Crystal, System, Theory, Remark, Result
clean (001) face of HfO₂ in the monoclinic phase, "Cl atom (bonded to 2 Hf of the surface) of reacted AlCl3 (split into AlCl2 (on Hf and O) and Cl (on Hf)), surface coverage 0.95 nm⁻²", HSE06 ΔSCF on r2SCAN+rVV10 geometries, "not checked against measurements; the surface is metastable, as it has a lower form; other products may be lower", "EB(Cl 2p3/2) − EB(Cl 2p3/2, Cl bonded to Al in AlCl₃ gas) -1.56 eV"
"indium zinc oxide (amorphous, 5 In per 1 Zn)", "O atom (of a hydroxyl; neighbours In at 2.26 Å (which has 6 O), In at 2.30 Å (5 O), In at 2.33 Å (6 O); H at 1.007 Å; 1.01 Å from the defect) at interstitial H (charge +1; as a hydroxyl; nearest metals In at 2.6 Å, In at 2.7 Å, In at 2.8 Å, In at 2.9 Å and In at 3.0 Å)", LAK on r2SCAN geometries, "such values missed their lab check; a learned potential made the glass; the sign means little, as η is near 1", ¹⁷O quadrupolar coupling constant C_Q -3.12 MHz; quadrupolar asymmetry parameter ηQ 0.74